Co3Ag2F8 [C2/m] by HSE06 → sizes of the largest moments within atomic spheres (Co) 2.65 μB
PaPdI6 [C2/m] by HSE06 → sizes of the largest moments within atomic spheres (Pd) 0.55 μB
OsFeCsO6 [P312] by HSE06 → sizes of the largest moments within atomic spheres (Fe) 3.98 μB
MgMoF6 [C2/m] by HSE06 → sizes of the largest moments within atomic spheres (Mo) 1.10 μB
CaCuC2O6 [P-1] by HSE06 → sizes of the largest moments within atomic spheres (Cu) 0.78 μB
Fe2AgI2Br6 [P-1] by HSE06 → sizes of the largest moments within atomic spheres (Fe) 3.89 μB, sizes of the largest moments within atomic spheres (Br) 0.16 μB
Ti3FeBi5O15 [Cm] by HSE06 → sizes of the largest moments within atomic spheres (Fe) 3.92 μB, sizes of the largest moments within atomic spheres (O) 0.11 μB
CrCaSiO5 [C2/c] by HSE06 → sizes of the largest moments within atomic spheres (Cr) 1.69 μB, sizes of the largest moments within atomic spheres (O) 0.13 μB
Cr2O5 [P2_12_12_1] by HSE06 → sizes of the largest moments within atomic spheres (Cr) 1.91 μB, sizes of the largest moments within atomic spheres (O) 0.42 μB
Na2TlPbCl6 [R3] by HSE06 → sizes of the largest moments within atomic spheres (Tl) 0.29 μB
MoAgLiCl6 [P-31c] by HSE06 → sizes of the largest moments within atomic spheres (Mo) 1.40 μB
MnAg2BaBr8 [P-1] by HSE06 → sizes of the largest moments within atomic spheres (Mn) 4.53 μB, sizes of the largest moments within atomic spheres (Ag) 0.30 μB, sizes of the largest moments within atomic spheres (Br) 0.14 μB